When ZnTl2GeTe4 (space group I-42m) is calculated with r2SCAN+rVV10, the hole effective mass m_h* in the (001) plane is 0.33 m0 and the m_h* (∥ c) is 3.6 m0.
When V2CrNaO7 (space group C2) is calculated with r2SCAN+U, the hole effective mass at 3° from the c axis is 2.5 m0, the hole mass 3° off the bc-plane normal is 20 m0 and the hole eff. mass (b direction) is 29 m0.
We ran r²SCAN on IrK3O5 (space group P3_121) and found that its hole effective mass m_h* in the (001) plane is 13 m0.
We ran r²SCAN on CaCl2 (space group Pbca) and found that its hole effective mass along a is 4.9 m0, its m_h* (∥ c) is 5.2 m0 and its hole eff. mass (b direction) is 22 m0.
We ran r²SCAN on Na3Cu(NO3)(P2O7)·3H2O (space group P2_1/m) and found that its hole eff. mass (b direction) is 17 m0 and its hole effective mass at 7° from the c axis is 20 m0.
We ran r2SCAN+U on AlCoLi4O6 (space group C2) and found that its effective mass of holes at an angle of 15° to [101] is 2.1 m0, its hole eff. mass (b direction) is 4.3 m0 and its effective mass of holes at an angle of 14° to [10−1] is 5.5 m0.
We ran r²SCAN on TiPaAlO6 (space group P-31c) and found that its hole effective mass m_h* in the (001) plane is 5.7 m0 and its m_h* (∥ c) is 1.6 m0.
When V2Cs4O7 (space group C2/m) is calculated with r²SCAN, the valence-band hole effective mass at an angle of 5° to a is 6.5 m0 and the hole eff. mass (b direction) is 13 m0.